W2SeS3 (Pm) | r2SCAN+rVV10 | bulk modulus K 57 GPa
cubic Au4CaSn12 (#204) | r2SCAN meta-GGA | bulk modulus K 68 GPa
tetragonal Au4InPd4 (#139) | r2SCAN meta-GGA | bulk modulus K 158 GPa
MgRh5Zn4 (P4/mmm) | r2SCAN meta-GGA | bulk modulus K 177 GPa
La2Pd5Cu2 (P4/mmm) | r2SCAN meta-GGA | bulk modulus K 115 GPa
monoclinic Ag2Te3Zr (#12) | r2SCAN+rVV10 | bulk modulus K 41 GPa
tetragonal In3Zr (#139) | r2SCAN meta-GGA | bulk modulus K 84 GPa
tetragonal Fe5IrPt2 (#139) | r2SCAN meta-GGA | bulk modulus K 211 GPa